First-principles data

| Crystal | Case | Method | Remark | Result |
|---|---|---|---|---|
| nitrogen substituting for oxygen near the interface of amorphous Al₂O₃ on amorphous InGaZnO₄ | 0.6 Å into the amorphous InGaZnO4 from interface 2, at a site bonded to 1 Al + 1 Ga + 1 In | HSE | one site in one model | total spin magnetisation in charge state +3 2 μ_B; closest-neighbor bond length of the N atom, to O, charge state +3 1.231 angstrom; IAO charge of the N atom, charge state +3 -0.10 e; Hirshfeld spin moment of the N atom carrying the most spin, charge state +3 0.97 μ_B |
| cubic boron nitride | nearest-neighbor O_N–Si_B pair, charge +1, spin 1/2, about Cs symmetry | DD-PBE0 on HSE06 geometries | this charge is never the stable one | spin population summed over all B atoms 0.55 electrons; spin population summed over all N atoms 0.17 electrons; spin population summed over all O atoms 0.12 electrons; spin population summed over all Si atoms 0.16 electrons |